Computed values

Within r2SCAN+rVV10, a Sb substitutional on Te (SbTe) in trigonal Hf2Se5TeZr (P3m1) (1/4 substitution) (remark: doubtful: it includes the strain energy of another functional's geometry) is found to have a substitution energy E_sub of 1.6 eV.
Within DFT (PBE), a Cl substitutional on N (ClN) (next to 4 Hf and 2 Zr) in orthorhombic HfN2Zr (Pmma) (1/16 substitution) (remark: doubtful: it includes the strain energy of another functional's geometry) is found to have a substitution energy E_sub of 4.2 eV.
A Sn substitutional on Sb (SnSb) (site 3 of 4) in trigonal Al3AsSb2 (P3m1) (1/12 substitution) was studied in DFT (PBE) (remark: doubtful: it includes the strain energy of another functional's geometry), where its substitution energy E_sub equals 1.0 eV.
Within PBE+D3(BJ), a Re substitutional on Ta (ReTa) in hexagonal MoS2Se2Ta (P-6m2) (1/4 substitution) is found to have a substitution energy E_sub of 0.8 eV.
Within DFT (PBE), a Sn substitutional on Al (SnAl) (site 2 of 2) in monoclinic Al2As5Ga3 (Cm) (1/6 substitution) (remark: doubtful) is found to have a substitution energy E_sub of 1.4 eV.
Within DFT (PBE), W substituting for Nb (4-fold site) in Nb8N5 (Cmmm) (1 in 16) is found to have a substitution energy E_sub of 1.4 eV.
Within PET-OMAD-S (machine-learned potential), a Se substitutional on P (SeP) in monoclinic Al2As2GaP (Cm) (1/6 substitution) is found to have a substitution energy E_sub of -0.3 eV.
A Si substitutional on Ga (SiGa) (site 2 of 2) in trigonal AlGa2N3 (P3m1) (1/8 substitution) was studied in MACE-MPA-0 (machine-learned potential), where its substitution energy E_sub equals -0.9 eV.
Within r2SCAN meta-GGA, an O substitutional on F (OF) in hexagonal FH4P (P6_3mc) (1/6 substitution) is found to have a substitution energy E_sub of 1.9 eV.
Within PET-MAD-S 1.6 (machine-learned potential), In substituting for Sn (next to 3 Ge and 1 Sn) in Sn2SiGe3 (P3m1) (1 in 12) is found to have a substitution energy E_sub of -0.1 eV.
Bi substituting for Te (next to 1 Mo and 2 W) in W3MoSe4Te4 (Pmm2) (1 in 8) was studied in LAK (remark: doubtful: it includes the strain energy of another functional's geometry), where its substitution energy E_sub equals 1.8 eV.
Pb substituting for Al in calcite-type AlBO3 (R-3c) (1 in 8) was studied in r2SCAN meta-GGA (remark: doubtful: it includes the strain energy of another functional's geometry), where its substitution energy E_sub equals 7.8 eV.
A Zn substitutional on Li (ZnLi) in rhombohedral BiCl6Li (R-3) (1/4 substitution) was studied in DFT (PBEsol), where its substitution energy E_sub equals 0.5 eV.
Within DFT (PBE), a Cd substitutional on Ca (CdCa) in 6R-CaSi2 (R-3m) (1/8 substitution) is found to have a substitution energy E_sub of 2.1 eV.
Within PET-OMat-S+D3(BJ) (machine-learned potential), I substituting for Te in Mo2S2SeTe (P3m1) (1 in 4) is found to have a substitution energy E_sub of 0.5 eV.
A Mn substitutional on vanadium (Mn(V)) in orthorhombic Si2TiV (Cmmm) (1/8 substitution) was studied in r2SCAN meta-GGA, where its substitution energy E_sub equals 0.4 eV.
Within PBEsol+D3(BJ), a Hg substitutional on B (HgB) in zinc-blende BP (1/27 substitution) (remark: doubtful: it includes the strain energy of another functional's geometry) is found to have a substitution energy E_sub of 5.5 eV.
A Ge substitutional on Sb (GeSb) in rhombohedral Al4As2PSb (R3m) (1/4 substitution) was studied in DFT (PBE) (remark: doubtful: it includes the strain energy of another functional's geometry), where its substitution energy E_sub equals 0.3 eV.
Within DFT (PBEsol), a Li substitutional on Ga (LiGa) in monoclinic Al3Ga2 (C2/m) (1/12 substitution) (remark: doubtful: it includes the strain energy of another functional's geometry) is found to have a substitution energy E_sub of -0.5 eV.
Within DFT (PBE), a Ga substitutional on Ge (GaGe) in orthorhombic GeMgP2 (Pna2_1) (1/8 substitution) is found to have a substitution energy E_sub of 0.3 eV.
Within DFT (PBEsol), a Bi substitutional on Pb (BiPb) in rhombohedral CdPbSSe (R3m) (1/7 substitution) (remark: doubtful) is found to have a substitution energy E_sub of 0.9 eV.
Te substituting for S (8-fold site) in RbCu4S3 (P4/mmm) (1 in 12) was studied in r2SCAN meta-GGA (remark: doubtful: it includes the strain energy of another functional's geometry), where its substitution energy E_sub equals 0.6 eV.
Within DFT (PBE), a Bi substitutional on Ge (BiGe) (next to 1 Ge and 3 Si) in monoclinic GeSi (Cm) (biaxial ε∥ = -1% in (10-10) ({211} in cubic indices), 1/27 substitution) (remark: doubtful: it includes the strain energy of another functional's geometry) is found to have a substitution energy E_sub of 1.7 eV.
Within DFT-LDA, Tl substituting for Cd (next to 3 S and 1 Te) in Cd2MgZnS3Te (Pm) (1 in 8) (remark: doubtful: it includes the strain energy of another functional's geometry) is found to have a substitution energy E_sub of 1.4 eV.